Computed values

According to HSE06 on r2SCAN geometries, an O atom (bonded to 4 In; 2.78 Å from the defect) at interstitial H (charge -1; as H on metal; nearest metals Ga at 1.7 Å, In at 1.9 Å, In at 2.9 Å, In at 3.2 Å and Ga at 3.6 Å) in amorphous In-Ga oxide (In:Ga = 2:1) (remark: such values missed their lab check; a learned potential made the glass; usually not the lowest form at this charge) has a ¹⁷O quadrupole coupling C_Q (eQV_zz/h) of 2.32 MHz.